Computed values

Crystal & Symmetry & Case & Method & Remark & Result \\
\hline
(101) surface of α-cristobalite SiO$_2$ with a single-silanol density of 4.9 nm⁻² & - & C atom (in C4H13N2OV; bonded to 3 H and N; one of 4 alike) of the adsorbed product of the step O-V(NMe2)3* + H2O → O-V(NMe2)2(OH)* + HNMe2 (earlier: V(NMe2)4 binds at O-H and loses NMe2 as HNMe2), coverage 0.61 per nm² & PBEsol ΔSCF on r2SCAN+rVV10 geometries & its lab check passed, but had no case like this; the product may have lower forms & C 1s binding energy (referenced to the vacuum level of the adsorbate-free surface, calibrated to one measured line) 291.18 eV \\
Si2CN4 & Aea2 & Li on C's site & G0W0 from r2SCAN + r2SCAN relaxation energies & the host's gap may be too narrow; not converged with the cell's size; not checked against measurements & (1+/2+) CTL above the VBM 2.71 eV; (0/1+) CTL above the VBM 3.60 eV \\
α-aluminum oxide & #167 & Cl$_{O}$–F$_{O}$, charge -1, spin 1/2, about C1 symmetry, nucleus: F with 3 Al at 1.80 to 2.03 Å and 1 O at 2.06 Å, part of the defect, 1.8 Å from the atom with the most spin & r2SCAN on HSE06 geometries & this charge is never the stable one & spin-up minus spin-down electron count in the atom's Voronoi cell 0.048 electrons \\
monoclinic hafnia & #14 & Si$_{Hf}$–Cu$_{i}$, charge +3, atom: Si with 5 O at 1.65 to 1.86 Å and 1 Cu at 2.55 Å, part of the defect & r2SCAN ΔSCF & such values missed their lab check; the frozen core may make Si's shifts 10 to 20% too large & Si 2p core-level binding energy shift relative to substitutional Si on the Hf site in charge state 0 0.91 eV; Si 2p BE shift due to initial-state effects, relative to the Si-on-Hf defect at q = 0 1.09 eV; Si 2p XPS shift due to final-state effects (referenced to silicon substituting for hafnium in the 0 charge state) -0.18 eV \\